DFT results

Crystal; Case; Theory; Remark; Result
clean ruthenium (0001) surface; "reaction [C2H3O2]* + Ta(NMe2)5 → NMe2* + [C2H3O2]Ta(NMe2)4* (Ta(NMe2)5 = pentakis(dimethylamido)tantalum) at a full inhibitor layer of acetic acid (bound by AcOH → C2H3O2* + ½ H2; 7.6 per nm²), less one molecule per cell,, 1.57 nm² cell, gas at 10 Pa"; transition-state theory on r²SCAN+rVV10; "not checked against measurements; from a constrained structure, not a true saddle; the final products' energy is unknown; with estimated vibrations"; "common logarithm of the net per-site reaction rate in s⁻¹ at 150 °C, competition from other reactions ignored -36.4; common logarithm of the net per-site reaction rate in s⁻¹ at 250 °C, competition from other reactions ignored -30.8; common logarithm of the net per-site reaction rate in s⁻¹ at 350 °C, competition from other reactions ignored -26.9"
a-SiO2 (4.1 OH/nm²); "reaction O-H* + HfCp2Cl2 → O-Hf(C5H5)Cl2* + CpH (HfCp2Cl2 = dichlorobis(cyclopentadienyl)hafnium) at a full inhibitor layer of (dimethylamino)trimethylsilane (bound by SiMe3(NMe2) + H* → SiC3H9* + C2H7N; 2.8 per nm²), less one molecule per cell,, 1.45 nm² cell, gas at 10 Pa"; transition-state theory on r²SCAN+rVV10; "not checked against measurements; one patch of a glass that a learned potential made; the slab has a lower form; with estimated vibrations"; "common logarithm of the net per-site reaction rate in s⁻¹ at 150 °C, competition from other reactions ignored -16.8; common logarithm of the net per-site reaction rate in s⁻¹ at 250 °C, competition from other reactions ignored -14.2; common logarithm of the net per-site reaction rate in s⁻¹ at 350 °C, competition from other reactions ignored -12.5"
amorphous WO3 surface bearing 4.1 OH groups per square nanometer, a model of the native oxide on W metal; reaction O-H* + Mo(C6H6)2 → O-Mo(C6H6)(C6H6·H)*, 1.46 nm² cell, gas at 10 Pa; transition-state theory on r²SCAN+rVV10; "this method missed its lab check on sticking probabilities; a lower path may exist; a spin crossing wasn't calculated; a structure isn't fully relaxed; an electron probably moves on adsorption; may be too low, as electrons probably enter the slab's coarsely sampled conduction band; one patch of a glass that a learned potential made; the adsorbed molecule is an ion; the path was followed in a higher electronic state; the product can fall back, so it assumes a further step that takes 1 s; with estimated vibrations"; "common logarithm of the net per-site reaction rate in s⁻¹ at 150 °C, competition from other reactions ignored -5.0; common logarithm of the net per-site reaction rate in s⁻¹ at 250 °C, competition from other reactions ignored -4.3; common logarithm of the net per-site reaction rate in s⁻¹ at 350 °C, competition from other reactions ignored -5.1; common logarithm of the net per-site reaction rate in s⁻¹ at 450 °C, competition from other reactions ignored -6.2"
a-HfO2 (6.7 OH/nm²); "reaction C3H9Si* + H2O → C3H10OSi + H* at a full inhibitor layer of methoxytrimethylsilane (bound by SiMe3(OMe) + H* → SiC3H9* + CH4O; 2.5 per nm²), 1.19 nm² cell, gas at 10 Pa"; transition-state theory on HSE06-D3(BJ)//r²SCAN+rVV10; "r2SCAN+rVV10 missed its lab check on layers' densities and losses; one patch of a glass that a learned potential made; with estimated vibrations"; "common logarithm of the net per-site reaction rate in s⁻¹ at 150 °C, competition from other reactions ignored -14.3; common logarithm of the net per-site reaction rate in s⁻¹ at 250 °C, competition from other reactions ignored -11.5; common logarithm of the net per-site reaction rate in s⁻¹ at 350 °C, competition from other reactions ignored -9.6; common logarithm of the net per-site reaction rate in s⁻¹ at 450 °C, competition from other reactions ignored -8.2"
bare Cu(111); "reaction RuCp2 → C10H9Ru* + H* (by C-H scission; RuCp2 = bis(cyclopentadienyl)ruthenium) at a full inhibitor layer of butanethiol (bound by BuSH → C4H9S* + ½ H2; 6.1 per nm²), 1.48 nm² cell, gas at 10 Pa"; transition-state theory on optB88-vdW//r²SCAN+rVV10; "not checked against measurements; a surface atom is drawn up, over an unknown barrier; from a constrained structure, not a true saddle; the final products' energy is unknown; with estimated vibrations"; "common logarithm of the net per-site reaction rate in s⁻¹ at 150 °C, competition from other reactions ignored -42.9; common logarithm of the net per-site reaction rate in s⁻¹ at 250 °C, competition from other reactions ignored -34.7; common logarithm of the net per-site reaction rate in s⁻¹ at 350 °C, competition from other reactions ignored -29.0"
a-Si3N4 with 4.3 NH2/nm² and 4.3 NH/nm²; "reaction Mo(CO)6 → Mo(CO)5* + CO at a full inhibitor layer of butanal (bound by butanal → C4H8O*; 0.9 per nm²), 1.16 nm² cell, gas at 10 Pa"; transition-state theory on optB88-vdW//r²SCAN+rVV10; "not checked against measurements; its edge-sharing tetrahedra may be unusually reactive; one patch of a glass that a learned potential made; the slab has a lower form; with estimated vibrations"; "common logarithm of the net per-site reaction rate in s⁻¹ at 150 °C, competition from other reactions ignored -5.3; common logarithm of the net per-site reaction rate in s⁻¹ at 250 °C, competition from other reactions ignored -4.3; common logarithm of the net per-site reaction rate in s⁻¹ at 350 °C, competition from other reactions ignored -3.7"
clean molybdenum (110) surface; reaction HfCl4 → HfCl3* + Cl*, 1.12 nm² cell, gas at 10 Pa; transition-state theory on r²SCAN+rVV10; "this method missed its lab check on sticking probabilities; an unconfirmed saddle; the product can fall back, so it assumes a further step that takes 1 s; the product is barely a minimum; with estimated vibrations"; "common logarithm of the net per-site reaction rate in s⁻¹ at 150 °C, competition from other reactions ignored -0.6; common logarithm of the net per-site reaction rate in s⁻¹ at 250 °C, competition from other reactions ignored -0.5; common logarithm of the net per-site reaction rate in s⁻¹ at 350 °C, competition from other reactions ignored -0.4; common logarithm of the net per-site reaction rate in s⁻¹ at 450 °C, competition from other reactions ignored -0.3"
a-Al2O3 (7.2 OH/nm²); "reaction O-[C3H9Si]* + Hf(NMe2)4 → O-Hf(NMe2)3* + [C3H9Si]NMe2 (Hf(NMe2)4 = tetrakis(dimethylamido)hafnium) at a full inhibitor layer of (dimethylamino)trimethylsilane (bound by SiMe3(NMe2) + H* → SiC3H9* + C2H7N; 2.7 per nm²), less one molecule per cell,, 1.11 nm² cell, gas at 10 Pa"; transition-state theory on ωB97M-V//r²SCAN+rVV10; "not checked against measurements; one patch of a glass that a learned potential made; the slab has a lower form; with estimated vibrations"; "common logarithm of the net per-site reaction rate in s⁻¹ at 150 °C, competition from other reactions ignored -5.5; common logarithm of the net per-site reaction rate in s⁻¹ at 250 °C, competition from other reactions ignored -5.7; common logarithm of the net per-site reaction rate in s⁻¹ at 350 °C, competition from other reactions ignored -5.8"